DFT results

Formula; Space group; System; Functional; Remark; Result; experimental value
monoclinic ordered Ba₂Si₀.₅Ge₀.₅O₄; Pm; -; PBEsol; -; heat of formation -2.79 eV per atom; -
trigonal ordered Hf₀.₂₅Zr₀.₇₅Sb₀.₅P₀.₅(112̄0) slab; P3m1; 7.6 Å thick film; HSE06; -; calculated Eg 0.00 eV; -
cubic Rh₃Ni; Pm3̄m; Zn at the Ni position, 1 of 8 replaced; r2SCAN; -; "mean density of states in a window of roughly ±0.4 eV centred on EF 1.107 states/eV per atom; electron spin polarization in an energy window around EF -24.67 %; largest single-site spin moment (m_max) 1.021 μB"; -
ZrPdIn2; P4/mmm; -; rev-vdW-DF2; doubtful: it includes the strain energy of another functional's geometry; heat of formation -0.43 eV per atom; -
orthorhombic ordered InBiSSe₀.₅Te₁.₅; Imm2; -; HSE06; -; calculated Eg 0.00 eV; -
orthorhombic ScAgZrS₄; Imma; neutral Zr monovacancy, 28-atom supercell, elemental reference states; PBEsol; -; defect formation energy 8.51 eV; -
tetragonal WCr₄; I4/m; -; r2SCAN; -; "unit-cell parameter a 6.507 Å; c 2.916 Å; mass density 10.54 g/cc; nearest-neighbor distance averaged over all atoms 2.493 Å; separation of the closest pair of atoms 2.477 Å"; -
monoclinic tantalum tetrachloride; C2/m; neutral Cl monovacancy (site 2 of 3), 40-site supercell; PBEsol; doubtful: the moment doesn't fit the electron count, so bands are partly filled on this k-mesh; "total spin magnetic moment of the cell 0.762 μB; largest single-site spin moment (m_max) 0.148 μB"; -
rhombohedral indium(III) oxide; -; P at the In position, 1 of 16 replaced; vdW-DF3-opt2; -; "calculated largest Eg near the Fermi energy 0.646 eV; calculated energy separation between the highest filled and lowest empty states 0.595 eV"; undoped In2O3 (corundum type, R-3c): band gap 3.0 eV (approximate)
orthorhombic SrTe₂; Pnma; neutral Te monovacancy (8-fold site), Sr-rich limit, 24-atom supercell; HSE06; doubtful: it includes the strain energy of another functional's geometry; defect formation energy -1.33 eV; -
Mn3V9Si4; Pm-3m; -; MACE-MPA-0 (machine-learned potential); -; heat of formation -0.29 eV per atom; -
K2TlInO4; P2/m; Ga substituting for Tl, 1 in 6; r2SCAN; -; "unit-cell parameter a 5.799 Å; unit-cell parameter b 3.343 Å; c 6.404 Å; doped-site bond distance d_avg, averaged over the 6 nearest neighbours 2.086 Å; ΔV/V (per-atom volumes) -2.002 %"; -